Calculated properties

[r2SCAN+U] CaMoO3 in Cmcm, No. 63: largest atomic moment = 0.96 μB, magnetisation = 0.00 T, lead of parallel spins over the best other order = -45 meV per magnetic atom
[r2SCAN] AlMo3N5 in P21, no spin: formation energy = -0.76 eV per atom
[r2SCAN] BCr3Zn in P-4m2, No. 115: volume = 11.3 Å³ per atom
[r2SCAN] InLi4O2 in P3m1, No. 156: magnetic moment = 0.00 μB per atom
[r2SCAN] AsCdK2Na2Sb in R3m, No. 160: bulk modulus = 16 GPa
[r2SCAN+rVV10] Sn5Te4 in P-3m1, No. 164: formation energy = -0.23 eV per atom
[r2SCAN] HfLaO in P-3, No. 147: density = 9.31 g/cm³, energy above competing phases = 101 meV/atom, cohesive energy = 6.32 eV/atom, states at Fermi level = 0.42 per eV per atom
[r2SCAN+U] BO4W in C2/m, No. 12: density = 6.04 g/cm³, energy above competing phases = 72 meV/atom
[r2SCAN] TaV2In in P42/mmc: largest atomic moment = 1.74 μB, magnetisation = 0.00 T, size of the spin polarisation at Fermi level = 0.00 %, lead of parallel spins over the best other order = -128 meV per magnetic atom
[r2SCAN] Ag2Au4Ra in Pnma, No. 62: formation energy = -0.31 eV per atom
[r2SCAN+rVV10] BiGeS4 in P-1: calculated band gap = 1.87 eV
[r2SCAN+U+rVV10] FeSb3O6 in P21/c: magnetic moment = 0.00 μB per atom
[r2SCAN+U] Li2Mn3GeO6 in P-31m: density = 4.56 g/cm³, energy above competing phases = 126 meV/atom
[r2SCAN] FeAu in P4/mmm: magnetic moment = 1.56 μB per atom
[r2SCAN] Ga3Si4Sr2 in P21/m, No. 11: magnetic moment = 0.00 μB per atom
[r2SCAN+rVV10] BeLiNaS2 in P3m1, No. 156: bulk modulus = 51 GPa